DFT results

r2SCAN on r2SCAN+rVV10 geometries gives a C atom (in CHMnO2; bonded to H and 2 O) of the adsorbed product of the step O-Mn(EtCp)* + HCOOH → O-Mn(O2CH)* + EtCpH (earlier: Mn(EtCp)2 binds at O-H and loses EtCp as EtCpH) on α-cristobalite SiO2(101) with 4.9 single silanols per nm² (coverage 0.61 per nm²) (remark: the product may have lower forms; less sure, as electrons probably drifted into a level that the hole pulls down) a Bader charge on core-ionised C, counting the hole's positive charge of 0.51 e and an adsorbate's uptake of Bader electrons in response to core ionisation (overstates the charge transfer) of 0.22.

r2SCAN on r2SCAN+rVV10 geometries gives a C atom (in a molecule with no bond to the surface; bonded to H, 2 C and Ru; one of 8 alike) of intact adsorbed Ru(EtCp)2 on am-HfO2 with a surface OH concentration of 6.7 per nm² (at a coverage of 0.84/nm²) (remark: one small patch, and a learned potential made the glass) a net Bader charge of the carbon atom in the ground state of -0.15 e, a Bader charge on core-ionised C, counting the hole's positive charge of -1.22 e, an adsorbate's uptake of Bader electrons in response to core ionisation (overstates the charge transfer) of 0.07 and a range of initial-state C 1s core-level shifts among like atoms (max − min) of 0.17 eV.

r2SCAN on r2SCAN+rVV10 geometries predicts that a C atom (in C2H3O2; bonded to 3 H and C) of reacted acetic acid (split into C2H3O2 (on C and Si) and H (on C)) on clean (11-20) surface of the 4H polytype of SiC (at a coverage of 0.93/nm²) (remark: other products may be lower) has a net Bader charge of the carbon atom in the ground state of 0.05 e, a Bader charge on core-ionised C, counting the hole's positive charge of -1.10 e and an adsorbate's uptake of Bader electrons in response to core ionisation (overstates the charge transfer) of 0.29.

r2SCAN on r2SCAN+rVV10 geometries predicts that a C atom (bonded to H and 2 C, and to Cu of the surface; one of 3 alike) of intact adsorbed Ru(EtCp)2 on bare Cu(100) (coverage 0.99 per nm²) (remark: partly dissociated, with a bond stretched by over 18%) has a net Bader charge of the carbon atom in the ground state of -0.21 e, a Bader charge on core-ionised C, counting the hole's positive charge of -1.28 e, an adsorbate's uptake of Bader electrons in response to core ionisation (overstates the charge transfer) of 0.74 and a range of initial-state C 1s core-level shifts among like atoms (max − min) of 0.15 eV.

r2SCAN on r2SCAN+rVV10 geometries predicts that a C atom (bonded to H and 2 C; C-C 1.36 to 1.45 Å; 3.0 Å above the adsorbate-free surface's top heavy atom; one of 2 alike) of adsorbed MgCp2 (with a ligand detached from its metal) on β-Si3N4 (0001) surface without adsorbates (at a coverage of 0.67/nm²) (remark: the surface is metastable, as it has a lower form; partly dissociated, with a bond stretched by over 18%; at best metastable, as a reacted form is lower) has a net Bader charge of the carbon atom in the ground state of -0.13 e, a Bader charge on core-ionised C, counting the hole's positive charge of -1.22 e, an adsorbate's uptake of Bader electrons in response to core ionisation (overstates the charge transfer) of 0.21 and a range of initial-state C 1s core-level shifts among like atoms (max − min) of 0.17 eV.

r2SCAN on r2SCAN+rVV10 geometries gives a C atom (bonded to 2 F and C, and to W of the surface; one of 2 alike) of intact adsorbed hexafluorobutadiene on bare W(110) (coverage 0.88 per nm²) (remark: at best metastable, as a reacted form is lower) a net Bader charge of the carbon atom in the ground state of 0.78 e, a Bader charge on core-ionised C, counting the hole's positive charge of 0.05 e, an adsorbate's uptake of Bader electrons in response to core ionisation (overstates the charge transfer) of 0.85 and a range of initial-state C 1s core-level shifts among like atoms (max − min) of 0.08 eV.

r2SCAN on r2SCAN+rVV10 geometries predicts that a C atom (in CH3O; bonded to 3 H and O) of the adsorbed product of the step OH* + MeOH → OMe* + H2O on hydroxylated bixbyite In2O3(111), with 3.4 bridging OH per nm² (coverage 0.56 per nm²) (remark: the product may have lower forms) has a net Bader charge of the carbon atom in the ground state of 0.55 e, a Bader charge on core-ionised C, counting the hole's positive charge of -0.57 e and an adsorbate's uptake of Bader electrons in response to core ionisation (overstates the charge transfer) of 0.19.

r2SCAN on r2SCAN+rVV10 geometries gives a C atom (in C4H12NSi; bonded to 3 H and C; one of 2 alike) of the adsorbed product of the step O-H* + SiH2(NEt2)2 → O-SiH2(NEt2)* + HNEt2 on hydroxylated w-ZnO(10-10), 3.0 OH_t + 3.0 OH_b + 3.0 H2O per nm² (at a coverage of 0.75/nm²) (remark: the product may have lower forms) a net Bader charge of the carbon atom in the ground state of -0.07 e, a Bader charge on core-ionised C, counting the hole's positive charge of -1.08 e, an adsorbate's uptake of Bader electrons in response to core ionisation (overstates the charge transfer) of 0.08 and a range of initial-state C 1s core-level shifts among like atoms (max − min) of 0.14 eV.